First-principles data

MnCoB4 (manganese cobalt boride) (Pmm2), (110)-oriented surface, 9.4 Å thick film by DFT-LDA (remark: doubtful) → DOS near EF (about ±0.2 eV) 0.403 states/eV per atom
Bi4Sb4S6Te5Se (Pm) by r2SCAN+D3(BJ) → average distance from Te to its 3 nearest neighbors 2.967 Å, average distance from Se to its 3 nearest neighbors 2.846 Å
In2Sc3GaN6 (indium scandium gallium nitride) (Cm) by MACE-MPA-0 (machine-learned potential) (remark: doubtful: the cell and its end members may not have kept one structure) → energy of mixing ΔE_mix (reference states: InGa2N3 and InSc2N3, both in space group Cm) 53.11 meV atom⁻¹
AgP2BiS6, two-dimensional crystal by HSE06 hybrid DFT (remark: doubtful) → electron affinity (EA) 3.92 eV
InI (indium iodide) (Cmcm), (010)-oriented surface, 6.2 Å thick film by DFT (PBEsol) → calculated minimum direct band gap 1.978 eV
TaSi3C4 (P3m1) by DFT (PBEsol) → frequency of the lowest Γ-point optical mode (negative values denote imaginary frequencies) 82.64 cm-1
Ge5Si9 (R3m) by DFT (PBEsol) → lattice parameter along the a axis 3.905 Å, lattice constant c 66.95 Å
Janus SnSSe, two-dimensional crystal, layer count 3 by SCAN (remark: doubtful) → electron affinity (EA) 5.82 eV
BiSbSTe2, two-dimensional crystal by SCAN → VBM depth below vacuum 5.22 eV
GeBiSb3Te7 (P3m1), neutral Sb on the Te site (site 4 of 7), 36 atoms/cell by rev-vdW-DF2 → calculated largest energy gap near the Fermi level 0.214 eV, calculated ε(lowest unoccupied) − ε(highest occupied) 0.000 eV
(010) SnSiO4 surface (Cmmm), 9.8 Å thick film by DFT (PBE) → electron affinity (EA) 5.79 eV
Ru-Co-Al compound Ru2CoAl3 (Cmmm), neutral Al-site vacancy (14-fold site), 24 atoms/cell by DFT (PBEsol) (remark: doubtful) → DOS near EF (about ±0.4 eV) 0.857 states/eV per atom